Computed values

| formula | space group | system | method | remark | result |
|---|---|---|---|---|---|
| γ-yttrium pyrosilicate | P2₁/c | B_Si, 1/8 substitution | r²SCAN+D3(BJ) | doubtful: it includes the strain energy of another functional's geometry | substitution energy E_sub 4.53 eV |
| MgNiO₇P₂ | C2 | Vac_O⁰ (site 3 of 4), cell size N_atoms = 33 | GGA-PBEsol | - | net spin magnetic moment per cell 6 μ_B; maximum site-projected spin moment 1.603 μ_B |
| Pd3Ge4 | R-3m | - | MACE-MPA-0 (machine-learned potential) | - | volume per atom 17.8 A^3/atom |
| MgRhZn | I4mm | Ag_Mg, 1/9 substitution | HISS | - | mean density of states in a window of roughly ±0.4 eV centred on EF 0.209 states/eV per atom |
| TlHgCl3 | Pnma | (010) surface, 8.6 Å film | r²SCAN | doubtful: it includes the strain energy of another functional's geometry | surface energy σ 0.16 J m-2 |
| W2MoVO8 | Cmmm | (010) surface, 3.4 Å film | GGA-PBEsol | doubtful | spin polarisation near the Fermi level 34.39 % |
| Mo₃ReS₄Se₄ | Imm2 | - | rVV10 | doubtful: the average over energy may be far from the value at the Fermi level itself, and can even change the other way | mean density of states in a window of roughly ±0.4 eV centred on EF 0.260 states/eV per atom |
| Sc4Sb2PS | P2/m | neutral Sc-on-Sb antisite (site 1 of 2), 32-atom cell | HSE | - | mean density of states in a window of roughly ±0.4 eV centred on EF 0.415 states/eV per atom |